## SrB2S4 (I4/m)
HSE06 results
ΔE_f: -0.99 eV atom⁻¹

## Cu2ZnTiS2Se2 (Fmm2)
HSE06 results
theoretical direct band gap: 1.616 eV
harmonic mean of the directional hole effective masses: 0.839 m₀

## Co4Pd3Ni3 (P3m1), -1% uniaxial strain along [11-20]
r2SCAN results
DOS within ~0.2 eV of E_F: 0.995 states/eV per atom
spin polarization around the Fermi energy: -70.80 %
maximum site-projected spin moment: 2.058 μ_B

## Y2Cr2B3 (C2/m)
PBEsol results
cell volume per atom: 14.9 Å³ per atom

## A15 wolfram, uniaxial [110] strain of -1.5%
AM05 results
remark: doubtful
DOS within ~0.2 eV of E_F: 0.365 states/eV per atom

## ZnGaSbS (R3m)
PET-OMat-S (machine-learned potential) results
elastic stiffness constant C44: 25.68 GPa
Hill-averaged Poisson ratio: 0.257
longitudinal sound speed in the polycrystalline material: 4.286 km/s
speed of sound (shear waves, polycrystal): 2.450 km/s
θ_D from the mean sound velocity: 275.8 K

## CaWF6 (Fm-3m)
MS2 results
DOS within ~0.2 eV of E_F: 1.875 states/eV per atom

## ramsdellite TiO2 (Pnma), +3% uniaxial strain along [010]
mBEEF results
theoretical E_gap: 2.91 eV
experiment: unstrained TiO2 (phase not stated): band gap 3.2 eV (pure)

## RbTaBr6 (R-3m)
LDA results
remark: doubtful: the result may owe much to the strain of another method's geometry
electron effective mass m*: 1.88 m₀

## Ba2FeTaO6 (barium iron tantalate) (P4/mmm), ε_biax = +1.6% in the (001) plane
GAM results
remark: not the ground state
magnetic moment: 0.47 μ_B/atom

## LaNi4Si (Cmmm)
vdW-DF-cx results
cell volume per atom: 13.9 Å³ per atom

## Hf6InGaN (P3m1)
HISS results
cell volume per atom: 18.9 Å³ per atom

## IrPtAg2Al4 (P4mm)
r2SCAN results
a-axis length: 2.910 Å
c: 14.29 Å
mass per unit volume: 9.756 g/cc
average nearest-neighbor distance: 2.685 Å
shortest Al–X distance (X in the first shell): 2.582 Å
maximum distance from Al to its first-shell neighbors: 3.153 Å

## CB4Cl6O (R3m), at p = 1.5 GPa
B1WC results
theoretical direct band gap: 5.319 eV

## CdSnCl6 (P312)
r2SCAN results
ΔE_f: -1.17 eV atom⁻¹

## CdGeS2 (P4/mmm), using the MgGeS2 cell parameters
PET-OMat-S (machine-learned potential) results
modulus of rigidity (Hill average): 39.76 GPa
E_Hill: 104.2 GPa
elastic stiffness constant C11: 144.7 GPa
elastic stiffness constant C12: 91.81 GPa
elastic stiffness constant C13: 41.82 GPa
elastic stiffness constant C33: 182.2 GPa

## Zn4O3S (I-42m), uniaxial [110] strain of -0.8%
optB88-vdW results
harmonic mean of the directional hole effective masses: 0.504 m₀

## Y4In2O (P21/m), ε_biax = +1% in the (001) plane
MACE-MPA-0 (machine-learned potential) results
E_strain: 1.300 meV atom⁻¹
⟨σ_∥⟩ (tension positive): 0.765 GPa

## Hf2TaSnS8 (P3m1)
r²SCAN+rVV10 results
a-axis length: 3.574 Å
c: 23.62 Å
mass per unit volume: 5.803 g/cc
average nearest-neighbor distance: 2.529 Å

## InGaSc5Sb7 (R3m)
PET-OMat-S (machine-learned potential) results
cell volume per atom: 35.4 Å³ per atom

## Cd5CrNi2O8 (P4/mmm)
SevenNet-0 (machine-learned potential) results
elastic stiffness constant C44: 41.83 GPa
Hill-averaged Poisson ratio: 0.367
longitudinal sound speed in the polycrystalline material: 5.292 km/s
speed of sound (shear waves, polycrystal): 2.422 km/s
θ_D from the mean sound velocity: 350.7 K

## C14H24Ge2 (C2/m), at p = 4 GPa
HSE06+D3 results
a-axis length: 13.03 Å
cell length b: 9.992 Å
c: 5.284 Å
mass per unit volume: 1.716 g/cc
average nearest-neighbor distance: 1.131 Å
shortest H–X distance (X in the first shell): 1.077 Å

## ThCu2Sb2 (P-3m1)
SevenNet-l3i5 (machine-learned potential) results
cell volume per atom: 24.1 Å³ per atom

## Bi4SeSTe4 (C2/m), C2/m-type order, 67% pairs of dissimilar atoms
HSE06+D3 results
theoretical E_gap: 0.97 eV

## Na2InH5 (P4/mmm)
HSE06 results
ΔE_f: 0.09 eV atom⁻¹

## VSn4 (I-42m), uniaxial [100] strain of +2%
PBEsol results
cell volume per atom: 23.7 Å³ per atom

## CrIBr2 (C2), ferromagnetic configuration
LDA results
magnetic moment: 0.75 μ_B/atom

## TaNbPt (P4/nmm)
MS-B86bl results
cell volume per atom: 16.9 Å³ per atom

## BaPbSn2O6 (P4/mmm)
MACE-MPA-0 (machine-learned potential) results
lowest zone-center optical phonon frequency (negative if imaginary): -95.11 cm-1

## TiFeNiZn (F-43m)
WC results
DOS within ~0.2 eV of E_F: 0.304 states/eV per atom
average band velocity magnitude at E_F: 2.842 10⁵ m/s

## BaCu2SiSe4 (I222), uniaxial [100] strain of -0.8%
r2SCAN results
E_strain: 0.359 meV atom⁻¹
σ (uniaxial, tension positive): -0.575 GPa

## NaGaCl3Br (Cm), uniaxial [010] strain of -3.6%
r2SCAN results
a-axis length: 9.768 Å
cell length b: 9.744 Å
c: 7.327 Å
mass per unit volume: 2.657 g/cc
average nearest-neighbor distance: 2.324 Å
shortest Br–X distance (X in the first shell): 2.329 Å